First-principles data

According to PBEsol+D3(BJ), intermetallic BaCa2Bi2 (P-3m1, No. 164) (remark: doubtful: the cell and its end members may not have kept one structure) has an excess enthalpy over a mechanical mixture of P-3m1 Ba3Bi2 and P-3m1 Ca3Bi2 of -23 meV atom⁻¹.